First-principles data

According to r2SCAN, tetragonal Hf2Co2Au intermetallic in P4/mbm, No. 127 has a mean density of states in a window of roughly ±0.2 eV centred on E_F of 0.897 states/eV per atom, a shear modulus (VRH average) of 59.78 GPa, a Hill Young's modulus E_H of 161.0 GPa, an elastic stiffness constant C11 of 241.1 GPa, an elastic stiffness constant C12 of 132.6 GPa and an elastic stiffness constant C13 of 154.6 GPa.